a V_O–H complex near the o-Hf0.5Zr0.5O2(100)/a-SiO2 interface (in orthorhombic Hf0.5Zr0.5O2, 0.3 Å from interface 2) was studied in HSE (remark: one site in one model; the defect moves or rebonds away from this site; the passivant doesn't stay bonded at the defect; a nearby site is lower; a lower state of another sort isn't counted; includes a wider rearrangement of the stack; its depth differs with its charge; not checked against measurements), where its binding energy (positive if bound) relative to interstitial H 2.8 Å into the amorphous SiO2 (Fermi level at the VBM of orthorhombic Hf0.5Zr0.5O2) equals -0.29 eV and its binding energy (positive if bound) relative to interstitial H 2.8 Å into the amorphous SiO2 (Fermi level at mid-gap of orthorhombic Hf0.5Zr0.5O2) equals -0.29 eV.